tetragonal ordered Si₀.₇₅Ge₀.₂₅S₂ (space group No. 121); HSE06+D3(BJ) (remark: doubtful: it includes the strain energy of another functional's geometry); energy of mixing from GeS2 and SiS2 in the P42/nmc structure: -0.235 meV/atom